Simulation summary

DFT (r2SCAN) gives the (010) surface plane of Tl2GaGe2Si2BO12 (space group C2/c) a specific surface energy of 0.8 J m-2.
DFT (r2SCAN) predicts that NaLu6Bi2MgTe6 (space group P3m1) has a crystallographic density Dx of 8.03 g/cm3, an energy above the convex hull of competing phases of 56 meV atom⁻¹, an atomization energy per atom of 4.14 eV/atom and a DOS at the Fermi level of 0.30 per eV per atom.